Calculated properties

YTi2S4I (No. 123), (001) in-plane biaxial strain of -3%, no out-of-plane cell relaxation by r2SCAN → density of electronic states g(E) within roughly 0.2 eV on either side of the Fermi level 0.579 states/eV per atom, strain energy per atom 35.38 meV atom⁻¹, mean in-plane stress (negative in compression) -7.625 GPa